am-InGaZnO4, Zn atom (bonded to 4 O; 3.10 Å from the defect) at interstitial H (charge -1; as a hydroxyl; nearest metals Zn at 2.2 Å, Zn at 2.4 Å, In at 2.8 Å, Ga at 2.9 Å and Zn at 3.1 Å) by r²SCAN (remark: such values missed their lab check; a learned potential made the glass; metals trap two of the electrons, and in HSE06 such forms are almost never as stable as charge +1; includes a lasting rearrangement of the glass) → C_Q(⁶⁷Zn) 20.7 MHz, electric-field-gradient (EFG) asymmetry η 0.29